Computed values

crystal, symmetry, method, result
Sr3Sc2Li2O5Se2, I4/mmm, PBEsol, bulk modulus 78 GPa
MgHfGa2, P4/mmm, MACE-MPA-0 (machine-learned potential), volume 18 Å³ per atom
CdInPSe, R3m, r2SCAN, formation energy -0.5 eV per atom
CdZnSnSe4, I-4, HSE06, calculated smallest direct gap 1.820 eV